DFT results

## ordered CdSe0.5S0.25Te0.25 [Cmmm]
SevenNet-l3i5 (machine-learned potential) results
ΔH_f: -0.4 eV per atom

## BaY2Ag3 [P4/mmm]
DFT-PBEsol results
product of resistivity and electron mean free path along the c direction: 26.61 10⁻¹⁶ Ω m²

## LaNiZnGe [R3m]
PET-OMat-S (machine-learned potential) results
ΔH_f: -0.5 eV per atom

## ScSbSe [P4/nmm], +4.5% uniaxial strain along [001]
DFT-r2SCAN results
remark: without LO-TO splitting
top zone-centre optical mode: 250 cm-1